When AgHg₂BS₄ (I-4) is calculated with TASK, the calculated band gap is 1.04 eV.

We ran LAK on MnGaSn (I4mm) (+1.5% (001) biaxial strain) and found that its calculated band gap is 0.00 eV.

When GdYMn₂Fe₂Si₄ (C222) is calculated with HSE, the calculated band gap is 0.00 eV.

We ran GGA-PBEsol on Ga₇P₅As₂ (R3m) and found that its calculated band gap is 1.06 eV.